N atom adsorbed on the amorphous HfO2 surface at 6.7 OH/nm² (coverage 0.84 per nm²) was studied in r2SCAN+rVV10 (remark: one small patch, and a learned potential made the glass; a bond of the surface opens), where its shortest bond from adsorbate N to surface Hf equals 2.19 Å and its shortest bond from adsorbate N to surface O equals 1.36 Å.